Calculations on BaLaAu2Sn2 [P-3m1, no. 164] (+1.5% uniaxial strain along [0001]) with DFT-LDA yield an average DOS within approximately ±0.2 eV of the Fermi level of 0.672 states/eV per atom.

With PBEsol+D3(BJ), we obtain for K3Au3P2 [R-3m, no. 166] a m_h* (harmonic average over directions) of 0.254 m_e.

Calculations on K2SnTaO6 [Fm-3m, no. 225] with DFT (PBEsol) yield a ΔE_f of -2.08 eV per atom.

With r²SCAN+D4, we obtain for AgLiCdO2 [C2/m, no. 12] a CBM effective mass of 0.16 m_e.

Calculations on lutetium hafnate pyrochlore with optB88-vdW (remark: doubtful) yield a m_h* (harmonic average over directions) of 1.204 m_e.

With r²SCAN+D3(BJ)-ATM, we obtain for Na2LiRhH6 [Fm-3m, no. 225] a low-frequency dielectric constant of 9.7.

Calculations on Ga6P2As3Sb [P-4m2, no. 115] (on the lattice of In6P2As3Sb) with DFT-LDA yield a calculated bandgap energy of 0.00 eV.

Calculations on TaMo2WN2 [P4mm, no. 99] with HSE06 hybrid DFT yield an average DOS within approximately ±0.4 eV of the Fermi level of 0.276 states/eV per atom.